Calculations on Cs3 O2 P1 S2 (#62) (gap: G0W0) with the Bethe-Salpeter equation (on r2SCAN's bands) yield a lowest singlet exciton binding energy from the Bethe–Salpeter equation of 1.184 eV, a splitting between the lowest singlet and the lowest bright exciton of 14 meV, an E(first non-dark singlet) − E(S_1) of 14 meV, a total oscillator strength f_tot of the first bright exciton of 0.25 per nm³, an oscillator strength f of the lowest-energy bright exciton, maximized over light polarization of 0.8 per nm³ and a ΔE_ST of 446.7 meV.
Calculations on HBO2 (P212121) (gap: G0W0) with the Bethe-Salpeter equation (on r2SCAN's bands) yield a lowest singlet exciton binding energy from the Bethe–Salpeter equation of 0.937 eV, a splitting between the lowest singlet and the lowest bright exciton of 542 meV, an E(first non-dark singlet) − E(S_1) of 542 meV, a total oscillator strength f_tot of the first bright exciton of 1.85 per nm³, an oscillator strength f of the lowest-energy bright exciton, maximized over light polarization of 5.5 per nm³ and a ΔE_ST of 122.6 meV.
Calculations on LiIn3Br6 (P21/c) (gap: HSE06) with the Bethe-Salpeter equation (on r2SCAN's bands) yield a lowest singlet exciton binding energy from the Bethe–Salpeter equation of 0.397 eV, an E(first non-dark singlet) − E(S_1) of 0.000 meV and a ΔE_ST of 45.2 meV.
Calculations on H4 N2 O2 (#44) with the Bethe-Salpeter equation (on r2SCAN's bands) yield a lowest singlet exciton binding energy from the Bethe–Salpeter equation of 4.600 eV, a splitting between the lowest singlet and the lowest bright exciton of 3238 meV, a total oscillator strength f_tot of the first bright exciton of 0.14 per nm³, an oscillator strength f of the lowest-energy bright exciton, maximized over light polarization of 0.4 per nm³ and a lowest-exciton singlet-triplet energy gap ΔE_ST of 1112.4 meV.
With the Bethe-Salpeter equation (on r2SCAN's bands), we obtain for NaLuO2 (R-3m) a lowest singlet exciton binding energy from the Bethe–Salpeter equation of 0.632 eV.
Calculations on Ag1 Bi1 F6 Rb2 (#225) with the Bethe-Salpeter equation (on r2SCAN's bands) yield a lowest singlet exciton binding energy from the Bethe–Salpeter equation of 2.164 eV, a splitting between the lowest singlet and the lowest bright exciton of 1166 meV, a total oscillator strength f_tot of the first bright exciton of 4.73 per nm³, an oscillator strength f of the lowest-energy bright exciton, maximized over light polarization of 4.7 per nm³ and a ΔE_ST of 364.3 meV.
With the Bethe-Salpeter equation (on r2SCAN's bands), we obtain for Mo2 O8 Po1 (#164) a lowest singlet exciton binding energy from the Bethe–Salpeter equation of 1.192 eV and a ΔE_ST of 494.3 meV.
With the Bethe-Salpeter equation (on r2SCAN's bands), we obtain for TlSbF6 (R-3m) a lowest singlet exciton binding energy from the Bethe–Salpeter equation of 1.528 eV, a splitting between the lowest singlet and the lowest bright exciton of 0.000 meV, a total oscillator strength f_tot of the first bright exciton of 1.78 per nm³ and a ΔE_ST of 487.0 meV.
With the Bethe-Salpeter equation (on r2SCAN's bands), we obtain for Ba2YPaO6 (R-3) a lowest singlet exciton binding energy from the Bethe–Salpeter equation of 1.410 eV and a ΔE_ST of 293.7 meV.
With the Bethe-Salpeter equation (on r2SCAN's bands), we obtain for Br1 Cl2 Cs1 Li2 (#71) a lowest singlet exciton binding energy from the Bethe–Salpeter equation of 0.950 eV, a splitting between the lowest singlet and the lowest bright exciton of 0.000 meV, an E(first non-dark singlet) − E(S_1) of 0.000 meV, a total oscillator strength f_tot of the first bright exciton of 1.43 per nm³, an oscillator strength f of the lowest-energy bright exciton, maximized over light polarization of 4.3 per nm³ and a ΔE_ST of 179.5 meV.
Calculations on Cl1 Cs2 N1 O3 (#8) (gap: G0W0) with the Bethe-Salpeter equation (on r2SCAN's bands) yield a lowest singlet exciton binding energy from the Bethe–Salpeter equation of 4.177 eV, a splitting between the lowest singlet and the lowest bright exciton of 3356 meV, an E(first non-dark singlet) − E(S_1) of 2979 meV, a total oscillator strength f_tot of the first bright exciton of 0.22 per nm³, an oscillator strength f of the lowest-energy bright exciton, maximized over light polarization of 0.7 per nm³ and a ΔE_ST of 415.1 meV.
With the Bethe-Salpeter equation (on r2SCAN's bands), we obtain for Ca2 F3 K2 N1 (#166) a lowest singlet exciton binding energy from the Bethe–Salpeter equation of 0.496 eV, a splitting between the lowest singlet and the lowest bright exciton of 0.000 meV, a total oscillator strength f_tot of the first bright exciton of 0.14 per nm³, an oscillator strength f of the lowest-energy bright exciton, maximized over light polarization of 0.2 per nm³ and a ΔE_ST of 6.6 meV.
Calculations on vacancy-ordered double perovskite Cs₂TiCl₆ with the Bethe-Salpeter equation (on r2SCAN's bands) yield a lowest singlet exciton binding energy from the Bethe–Salpeter equation of 1.914 eV, a splitting between the lowest singlet and the lowest bright exciton of 413 meV, a total oscillator strength f_tot of the first bright exciton of 0.68 per nm³ and a ΔE_ST of 179.4 meV.
With the Bethe-Salpeter equation (on r2SCAN's bands), we obtain for antifluorite Rb₂Se a lowest singlet exciton binding energy from the Bethe–Salpeter equation of 0.574 eV, a splitting between the lowest singlet and the lowest bright exciton of 0.000 meV, a total oscillator strength f_tot of the first bright exciton of 2.30 per nm³ and an oscillator strength f of the lowest-energy bright exciton, maximized over light polarization of 2.3 per nm³.
With the Bethe-Salpeter equation (on r2SCAN's bands), we obtain for H3 N1 (#194) a lowest singlet exciton binding energy from the Bethe–Salpeter equation of 1.408 eV, a splitting between the lowest singlet and the lowest bright exciton of 0.000 meV, a total oscillator strength f_tot of the first bright exciton of 1.67 per nm³ and a ΔE_ST of 308.3 meV.
Calculations on K2 O7 Ti3 (#39) (gap: G0W0) with the Bethe-Salpeter equation (on r2SCAN's bands) yield a lowest singlet exciton binding energy from the Bethe–Salpeter equation of 1.785 eV, a splitting between the lowest singlet and the lowest bright exciton of 0.000 meV, an E(first non-dark singlet) − E(S_1) of 0.000 meV, a total oscillator strength f_tot of the first bright exciton of 0.20 per nm³ and an oscillator strength f of the lowest-energy bright exciton, maximized over light polarization of 0.6 per nm³.
With the Bethe-Salpeter equation (on r2SCAN's bands), we obtain for F2 S1 Zr1 (#12) a lowest singlet exciton binding energy from the Bethe–Salpeter equation of 0.879 eV, a splitting between the lowest singlet and the lowest bright exciton of 59 meV, an E(first non-dark singlet) − E(S_1) of 59 meV, a total oscillator strength f_tot of the first bright exciton of 0.60 per nm³, an oscillator strength f of the lowest-energy bright exciton, maximized over light polarization of 1.8 per nm³ and a ΔE_ST of 91.9 meV.
Calculations on Na2 O4 W1 (#15) (gap: G0W0) with the Bethe-Salpeter equation (on r2SCAN's bands) yield a lowest singlet exciton binding energy from the Bethe–Salpeter equation of 1.988 eV, a splitting between the lowest singlet and the lowest bright exciton of 86 meV, an E(first non-dark singlet) − E(S_1) of 86 meV, a total oscillator strength f_tot of the first bright exciton of 0.12 per nm³, an oscillator strength f of the lowest-energy bright exciton, maximized over light polarization of 0.4 per nm³ and a ΔE_ST of 518.2 meV.
With the Bethe-Salpeter equation (on r2SCAN's bands), we obtain for Ag1 As1 K2 (#63) a lowest singlet exciton binding energy from the Bethe–Salpeter equation of 0.241 eV.
Calculations on Al1 N2 Sc1 (#156) with the Bethe-Salpeter equation (on r2SCAN's bands) yield a lowest singlet exciton binding energy from the Bethe–Salpeter equation of 0.557 eV, a splitting between the lowest singlet and the lowest bright exciton of 69 meV, an E(first non-dark singlet) − E(S_1) of 69 meV, a total oscillator strength f_tot of the first bright exciton of 3.84 per nm³, an oscillator strength f of the lowest-energy bright exciton, maximized over light polarization of 5.8 per nm³ and a ΔE_ST of 72.5 meV.
Calculations on Cl3 H4 N1 (#111) with the Bethe-Salpeter equation (on r2SCAN's bands) yield a lowest singlet exciton binding energy from the Bethe–Salpeter equation of 1.893 eV, a splitting between the lowest singlet and the lowest bright exciton of 1314 meV, an E(first non-dark singlet) − E(S_1) of 1314 meV and a ΔE_ST of 652.4 meV.
Calculations on Ca1 F1 H1 O1 (#198) (gap: G0W0) with the Bethe-Salpeter equation (on r2SCAN's bands) yield a lowest singlet exciton binding energy from the Bethe–Salpeter equation of 1.127 eV, a splitting between the lowest singlet and the lowest bright exciton of 0.000 meV, an E(first non-dark singlet) − E(S_1) of 0.000 meV, a total oscillator strength f_tot of the first bright exciton of 4.48 per nm³, an oscillator strength f of the lowest-energy bright exciton, maximized over light polarization of 4.5 per nm³ and a ΔE_ST of 211.2 meV.
Calculations on CsBrF6 (R-3) with the Bethe-Salpeter equation (on r2SCAN's bands) yield a lowest singlet exciton binding energy from the Bethe–Salpeter equation of 2.535 eV, a splitting between the lowest singlet and the lowest bright exciton of 0.000 meV, a total oscillator strength f_tot of the first bright exciton of 1.09 per nm³, an oscillator strength f of the lowest-energy bright exciton, maximized over light polarization of 1.6 per nm³ and a ΔE_ST of 1781.7 meV.
Calculations on NaSn2F5 (P-1) with the Bethe-Salpeter equation (on r2SCAN's bands) yield a lowest singlet exciton binding energy from the Bethe–Salpeter equation of 0.734 eV, a splitting between the lowest singlet and the lowest bright exciton of 0.000 meV, a total oscillator strength f_tot of the first bright exciton of 4.61 per nm³, an oscillator strength f of the lowest-energy bright exciton, maximized over light polarization of 13.8 per nm³ and a ΔE_ST of 549.8 meV.